{"formula": "Al6P5As", "sg": "C222", "xc": "PET-OMat-S (machine-learned potential)", "compression modulus [GPa]": 80}
{"formula": "InAlO3", "sg": "R3", "xc": "SevenNet-l3i5 (machine-learned potential)", "compression modulus [GPa]": 141}